- Sr<sub>2</sub>PbGeO<sub>6</sub> in Fm-3m, #225: SevenNet-l3i5 (machine-learned potential) bulk modulus 128 GPa